Compound, System, Functional, Remark, Result
interstitial O near the interface of Al2SiO5 on GaN(0001), "4.6 Å into the amorphous Al2SiO5 from interface 2, the N face, (000-1), of GaN against Al2SiO5, bonded to 2 Al + 1 O at charge 0, bonded to 2 Al at charge -2", HSE, one site in one model; a metastable level; its depth differs with its charge; this method missed its lab check, "ε(0/-1) − E_VBM, GaN 1.52 eV; Ec − E(0/-1), GaN 1.69 eV; (0/-1) charge transition level above the VBM of amorphous Al2SiO5 2.40 eV; trap level (0/-1) below EC of a-Al2SiO5 3.31 eV"
reaction AlCpI2* → AlCpI* + I* on Al/Rh-terminated RhAl(110), -, harmonic transition-state theory on RPBE//rev-vdW-DF2, -, log10 of the probability of reaction per surface impingement from the gas at 300 °C -0.1
initially clean Si(100)-p(2×2) with buckled dimers after adsorption of 8.5 I atoms per nm², surface unit cell of 1.18 nm², HSE06//r2SCAN+rVV10, "a rebuilt layer, which a real surface needn't reach; r2SCAN+rVV10 missed its lab check on level shifts", valence band maximum of the slab's upper half relative to vacuum -5.75 eV; LUMO level of the upper half of the slab relative to vacuum -4.63 eV
gas-phase dissociative ionization e⁻ + CoF(iPr-amd) → CoF⁺ + iPr-amd + 2 e⁻, "iPr-amd: N,N'-diisopropylacetamidinato", r2SCAN-D4//ωB97X-D3(BJ), not checked against measurements, thermodynamic energy threshold E_thr at 0 K 12.80 eV